DFT results

r2SCAN predicts that the (100) surface of Ba$_{2}$NiSn$_{6}$ (No. 38) (NSP calculation) has a surface energy of 0.55 J/m².
r2SCAN gives the (12-1) surface of PbMg7Zn16S24 (Pm) a surface energy of 0.49 J/m².
r2SCAN+rVV10 gives the (60$\bar{1}$) surface of Cu$_{2}$Te$_{3}$Zr (No. 12) a surface energy of 0.42 J/m².
r2SCAN gives the (100) surface of Ba$_{7}$CuO$_{16}$Sr$_{8}$ (No. 12) a surface energy of 0.87 J/m².
r2SCAN+rVV10 predicts that the (11-24) surface of LaScCu4 (P6/mmm) has a surface energy of 1.49 J/m².
r2SCAN+rVV10 gives the (310) surface of N$_{2}$Ti$_{5}$ (No. 15) a surface energy of 2.70 J/m².
r2SCAN gives the (0001) surface of Ag$_{5}$Na (No. 191) a surface energy of 0.83 J/m².
r2SCAN+rVV10 gives the (021) surface of AgSn2As3 (Cc) a surface energy of 0.60 J/m².